diamond (carbon), W_C defect, W relaxes away from the ideal site, net defect charge +2, phonon scattering by carriers not included by HSE06 (partly with r2SCAN force constants) + T-matrix and Boltzmann transport (remark: the same calculation in r2SCAN missed its lab check on dopants that give free carriers; rough, as it's largely extrapolated to long waves; from a small supercell, whose images affect the defect strongly) -> lattice thermal conductivity at 300 K for a defect concentration of 1 × 10²¹ cm⁻³ 80.0 W/m-K
zinc blende GeSi, Au_i defect, ordered model, q = +1, without phonon-carrier scattering by HSE06 (partly with r2SCAN force constants) + T-matrix and Boltzmann transport (remark: the same calculation in r2SCAN missed its lab check on dopants that give free carriers; may not be converged in the phonon mesh; the real, disordered material conducts heat much less well; rough, as an atom is too loosely held to be harmonic) -> κL at 300 K with 1 × 10¹⁷ defects/cm³ 130 W/m-K, phononic thermal conductivity at 300 K with 1 × 10¹⁸ defects per cubic centimeter 116 W/m-K, κL at 300 K with 1 × 10¹⁹ defects/cm³ 76.8 W/m-K, κL at 300 K with 1 × 10²⁰ defects/cm³ 29.1 W/m-K